Simulation summary

| Compound | Method | Remark | Result |
|---|---|---|---|
| film of cubic ZrC(100) on A-Nd2O3(0001) | r2SCAN+rVV10 | - | shortest interatomic distance across the interface 2.19 Å; interface dipole potential step ΔV 0.267 eV |
| orthorhombic Ba2In2O5(100)/tetragonal CaHCl(001) heterostructure | r2SCAN+rVV10 with HSE06 band edges | - | hole barrier from Ba2In2O5 into CaHCl 0.0370 eV; electron barrier from CaHCl into Ba2In2O5 -2.71 eV |
| film of orthorhombic SrZrO3(001) on cubic TiCoSb(110) | r2SCAN+rVV10 | - | work of separation per unit area 2.25 J m⁻²; shortest interatomic distance across the interface 1.87 Å; interface dipole potential step ΔV -1.34 eV |
| Cu(111) on B-type pentoxide-structured Ta2O5(111) | r2SCAN+rVV10 with HSE06 band edges | - | n-type SBH 0.973 eV |
| film of rhombohedral KTbS2(10-14) on rhombohedral BaGeF6(01-12), coincidence cell 2 | r2SCAN+rVV10 | - | work of separation per unit area 0.446 J m⁻²; shortest interatomic distance across the interface 2.31 Å; interface dipole potential step ΔV -0.123 eV |
| film of CsCl-type VTc(110) on tetragonal AgGaSe2(101), coincidence cell 2 | r2SCAN+rVV10 | this method failed a lab check: work of separation | work of separation per unit area 2.25 J m⁻² |
| rhombohedral Sb(0001)/cubic CdSe(111)A stack | r2SCAN+rVV10 with HSE06 band edges | this method failed a lab check: a barrier's change between two metals on one substrate | n-type SBH 0.497 eV; p-type SBH 0.893 eV |
| film of L12 TmIn3(100) on body-centered cubic Ta(100) | r2SCAN+rVV10 | - | work of separation per unit area 3.37 J m⁻²; shortest interatomic distance across the interface 2.97 Å; contact potential difference V_CPD -0.261 eV |
| film of tetragonal Sn(110) on monoclinic Ir4Si5(001), coincidence cell 2 | r2SCAN+rVV10 | - | work of separation per unit area 1.97 J m⁻²; shortest interatomic distance across the interface 2.64 Å; contact potential difference V_CPD -0.241 eV |
| film of orthorhombic PtSi(100) on cubic BaZrO3(100), coincidence cell 2 | r2SCAN+rVV10 | - | shortest interatomic distance across the interface 1.63 Å; interface dipole potential step ΔV 4.16 eV |
| orthorhombic MoO3(100)/cubic SrN2O6(100) heterostructure | r2SCAN+rVV10 with HSE06 band edges | - | hole barrier from MoO3 into SrN2O6 -0.617 eV; electron barrier from SrN2O6 into MoO3 -3.19 eV |
| hexagonal TaS2(0001)/rhombohedral RbPrSe2(0001) stack | r2SCAN+rVV10 with HSE06 band edges | this method failed a lab check: a barrier's change between two metals on one substrate; 4f levels left out | n-type SBH 2.43 eV; p-type SBH 0.0811 eV |